DFT results

Compound, Space group, Functional, Remark, Result
tetragonal CdHgTl₂Cl₂, P4̄m2, vdW-DF3-opt1, doubtful, D(E) averaged from about 0.4 eV below to about 0.4 eV above EF 0.085 states/eV per atom
antiperovskite Y₃SnC, -, WC, -, D(E) averaged from about 0.4 eV below to about 0.4 eV above EF 0.412 states/eV per atom
TiNbRu4Rh2Al4, C2/m, GGA-PBEsol, -, "D(E) averaged from about 0.4 eV below to about 0.4 eV above EF 0.306 states/eV per atom; Hill-averaged shear modulus GH 115.4 GPa; Young's modulus (Voigt–Reuss–Hill average) 296.0 GPa; highest Gamma-point phonon wavenumber of the calculated cell 349.9 cm^-1; E_mix (ref. TiRu₂RhAl₂ and NbRu₂RhAl₂, both Cmmm) -8.903 meV per atom; ν_VRH 0.283"
trigonal LaZr₃Al₈, P3m1, AM05, -, D(E) averaged from about 0.4 eV below to about 0.4 eV above EF 0.437 states/eV per atom